Calculated properties

La4N3 (No. 221) by DFT (PBEsol) => magnetic moment 0.0 μB per atom
strontium metavanadate (No. 12) by hybrid DFT (HSE06) => computed band gap 4.5 eV
W2AuBe2 (No. 127) by DFT (r2SCAN) => volume 13 Å³ per atom
SrIn4 (No. 139) by r²SCAN, for the best-conducting or the mean polarisation => energy of the lowest plasmon for the best-conducting or the mean polarisation 10.95 eV
LuAg3Sc2S6 (No. 162) by G₀W₀@r²SCAN (with r²SCAN's spin-orbit coupling added) => computed least direct gap by G0W0 with spin-orbit coupling 2.46 eV, computed excess of the least direct gap over the band gap by G0W0 with spin-orbit coupling 0.26 eV
CdGeO3 perovskite (Pnma) by DFT (r2SCAN) => density 7.54 g/cm³, energy above competing phases 82 meV/atom, cohesive energy 4.26 eV/atom; vs measured: CdGeO3 (diopside type, C2/c): density = 5.7 g/cm³ (direct density measurement)
filled skutterudite LaOs4P12 (Im-3) by r²SCAN, at 300 K with vibrations => volume at 300 K with vibrations by r2SCAN 15.82 Å³ per atom
Cs2CdP2O7 (No. 62) by DFT (r2SCAN) => volume 19 Å³ per atom
Li2PbSn2 (No. 123) by DFT (r2SCAN) => share of sunlight that a flat surface absorbs 16 %, plasmonic quality −ε1/ε2 at 300 nm 0.32, reflectance at 300 nm 37 %, transmittance of daylight through a film 10 nm thick 23 %
HgZn2F6 (P-31m) by r²SCAN with spin-orbit coupling => spin splitting at the valence edge in r2SCAN 0.000 meV, Rashba coefficient of the valence edge in r2SCAN 0.00 eV Å, spin splitting at the conduction edge in r2SCAN 0.000 meV, Rashba coefficient of the conduction edge in r2SCAN 0.00 eV Å, valley splitting of the valence edge in r2SCAN 0.000 meV
Rb2LiAsO4 (No. 36) by DFT (r2SCAN) => frequency of the strongest Raman line 795 cm⁻¹, scattering efficiency of the strongest Raman line above 50 cm⁻¹ 26.1 10⁻⁹ per cm and steradian, scattering efficiency of all the Raman lines above 50 cm⁻¹, longitudinal ones aside 156.0 10⁻⁹ per cm and steradian, share of the strongest Raman line in the area of all above 50 cm⁻¹, longitudinal ones aside 17 %, highest vibration at Γ, without the longitudinal shift 862 cm⁻¹
WO2I2 (Imm2) by HSE06+D3 => computed band gap 0.8 eV